Simulation summary

## HfZrO4 (Pc), Y–La defect pair (YZr–LaZr), polar orthorhombic phase, Hf and Zr in alternate (001) planes, charge -1, spin 1/2, about C1 symmetry, nucleus: Zr with 7 O at 2.05 to 2.21 Å, 3.11 Å from the atom with the most spin
PBEsol on HSE06 geometries results
remark: this charge is never the stable one; the isotropic part lacks core polarization
anisotropic component (A∥ − A_iso)/2 of the ⁹¹Zr hyperfine tensor: 0.17 MHz

## monoclinic ZrO2, La–La defect pair (LaZr–LaZr), charge -1, spin 1/2, about C1 symmetry, nucleus: Zr with 7 O at 2.05 to 2.27 Å, 2.18 Å from the atom with the most spin
HSE06 hybrid DFT results
remark: this charge is never the stable one; the isotropic part lacks core polarization
anisotropic component (A∥ − A_iso)/2 of the ⁹¹Zr hyperfine tensor: 0.41 MHz

## monoclinic HfO2, N–Zr defect pair (N_{i}–Zr_{Hf}), charge 0, spin 1/2, about C1 symmetry, nucleus: Zr with 7 O at 2.05 to 2.32 Å and 1 N at 2.73 Å, part of the defect, 2.73 Å from the atom with the most spin
r²SCAN on HSE06 geometries results
remark: this charge is never the stable one; the isotropic part lacks core polarization; in a test radical the isotropic part was over 25% off the all-electron value
anisotropic component (A∥ − A_iso)/2 of the ⁹¹Zr hyperfine tensor: -0.65 MHz

## bixbyite Y2O3, Zr–Ge defect pair (ZrY–GeY), charge +1, spin 1/2, on the Y site with 6 O at a mean 2.28 Å and the Y site with 6 O at a mean 2.28 Å, about C1 symmetry, nucleus: Zr with 6 O at 2.00 to 2.21 Å, part of the defect, 3.87 Å from the atom with the most spin
HSE06 hybrid DFT results
remark: this charge is never the stable one; the isotropic part lacks core polarization
anisotropic component (A∥ − A_iso)/2 of the ⁹¹Zr hyperfine tensor: 0.22 MHz